According to HSE, a neutral missing chromium atom in 4H-BaCrO$_3$ (#194) (calculated in a cell of 40 atoms) (remark: not the ground state) has a density of states N(E) averaged over approximately E$_F$ ± 0.4 eV of 0.105 states/eV per atom, a spin polarization near E$_F$ of 98.15 %, a net spin magnetization integrated over the cell of 10 μ_B and a largest local magnetic moment (spin contribution) of 1.770 μ_B.
At the GGA-PBEsol level, iron at the ruthenium position in tetragonal MoRu$_2$Ti$_3$ (#123) (substitution level 1/8) shows a substitution energy E$_{sub}$ of 0.8 eV.
At the HSEsol level, a neutral missing palladium atom in tetragonal Nb$_3$Pd$_2$ (#139) (calculated in a cell of 25 atoms) shows a density of states N(E) averaged over approximately E$_F$ ± 0.4 eV of 0.644 states/eV per atom.
According to GGA-PBEsol, monoclinic Cd$_2$HgMg$_2$SeTe$_4$ (#5) has a polycrystalline longitudinal sound velocity of 3.296 km/s, a S-wave velocity of the polycrystalline material of 1.572 km/s and a Debye temperature (elastic) of 164.9 K.